Computed values

According to r2SCAN, VGaO3 (R-3) has a largest local magnetic moment (spin contribution) of 1.629 μB.
According to LDA, V3Nb3C2N4 (P3m1) has a DOS within ~0.4 eV of EF of 0.562 states/eV per atom.
At the WC level, MgPt2Zn3 (Cmmm) shows a theoretical band gap of 0.00 eV.
At the PBEsol level, YbNi4Cd (F-43m) (-2% biaxial strain in the (111) plane) shows an average volume per atom of 13.3 Å³/atom.
At the PET-OMAD-S (machine-learned potential) level, SrCa2Zn3 (P4/mmm) shows an average volume per atom of 24.9 Å³/atom.
According to r2SCAN+D4, SrCa2Ga4 intermetallic (Immm) (biaxially strained by +1.2% in the (001) plane) has an average volume per atom of 26.3 Å³/atom.
According to MS1, HfTi2Si6 (hafnium titanium silicide) (C222) has an enthalpy of formation of -0.36 eV/atom.
According to HSE06, BaPtIn5 intermetallic (P4/mmm) has a Voigt–Reuss–Hill shear modulus of 33.68 GPa, a Young's modulus (Voigt–Reuss–Hill average) of 83.01 GPa, a C11 of 106.6 GPa, a C12 of 24.59 GPa, a C13 of 28.65 GPa and a C33 of 89.36 GPa.